First-principles data

When Al₂O₃ (Pnma, orthorhombic) is calculated with mBEEF, the computed band gap is 4.41 eV. When Al2O3 (α (sapphire), R-3c) is measured, the band gap is 8.8 eV.
When Hf2Ta2S5Se3 (P3m1) is calculated with r²SCAN+D3(BJ), the density of states N(E) averaged over approximately EF ± 0.4 eV is 0.330 states/eV per atom.
We ran GLLB-SC on urea (CH4N2O) (P-421m) (at 2 GPa) and found that its harmonic average of the effective mass of holes over crystal directions is 5.161 mₑ.
We ran r2SCAN meta-GGA on TiPt₂CoGe₂ (P-6m2, hexagonal) (remark: doubtful) and found that its E_form is -0.20 eV per atom.
When Pb5SnS6 (P2/m) (at 1.5 GPa) is calculated with r2SCAN meta-GGA, the computed band gap is 0.20 eV.
We ran r²SCAN+D3(BJ) on C3Se8 (P-1) (at 2 GPa) and found that its cell volume per atom is 21.4 A^3/atom.
We ran r²SCAN+D3(BJ) on BaP2O4H4 (Ccce) (+1% uniaxial strain along [001]) and found that its electron band mass is 0.72 mₑ.
When CsCl-type CoGa ((111) biaxial strain, ε = -0.75%) is calculated with PET-OMat-S (machine-learned potential), the ΔE vs. the undeformed cell is 1.450 meV atom⁻¹ and the average of the two in-plane principal stresses (tension taken as positive) is -2.608 GPa.